| Compound | Symmetry | System | lab value | Functional | Result |
|---|---|---|---|---|---|
| HfZr$_{3}$NbN$_{5}$ | No. 8 | O atom occupying a N lattice site (O$_{N}$) (site 5 of 5), on 1 of 15 sublattice sites | - | r²SCAN | substitutional energy -1.56 eV |
| Ta$_{2}$CSb$_{2}$ | No. 166 | - | - | r2SCAN+D3(BJ) | formation energy per atom -0.34 eV/atom |
| Zr$_{3}$AlC$_{2}$ MAX phase | - | Ga atom occupying an Al lattice site (Ga$_{Al}$), on 1 of 6 sublattice sites | - | r2SCAN+D3(BJ)-ATM | DOS within ~0.4 eV of E$_{F}$ 0.272 states/eV per atom |
| ordered Cd$_{0.5}$Hg$_{0.5}$S$_{0.25}$Te$_{0.75}$ | No. 25 | - | - | PBEsol | unit cell dimension a 4.496 Å; unit-cell parameter b 4.497 Å; length of lattice vector c 12.59 Å |
| platinum dialuminide | - | (311) thin film, ~7 Å thick, outermost Al replaced by In | - | r²SCAN | DOS within ~0.2 eV of E$_{F}$ 0.509 states/eV per atom |
| MgNi$_{2}$As | No. 63 | - | - | PET-OMat-S (machine-learned potential) | formation energy per atom -0.32 eV/atom |
| fcc palladium | - | (1 1 1) surface, 13.4 Å thick film | Pd (fcc, Fm-3m): mean surface energy 2.1 J/m² | r²SCAN | surface energy 1.54 J/m² |
| ordered PtNi$_{2}$Al$_{2.5}$Ga$_{0.5}$ | No. 44 | middle impurity pair | - | WC | DOS within ~0.4 eV of E$_{F}$ 0.407 states/eV per atom |